## NiAl [Pm-3m], Y migration by the vacancy mechanism, starting from Y on Ni's site and a vacancy of Ni, whose lowest pair has Y moved to Al's site
optB86b-vdW on r²SCAN geometries results
remark: the same calculation in r2SCAN missed its lab check; may not be converged with the cell's size; an upper bound
Q at fixed vacancy concentration: 2.01 eV

## Ta2C [No. 164], Ti diffusion via vacancies, on the Ta sublattice, in a pair with one Ta vacancy
DFT (r2SCAN) results
remark: this method missed its lab check
Q at fixed vacancy concentration: 3.29 eV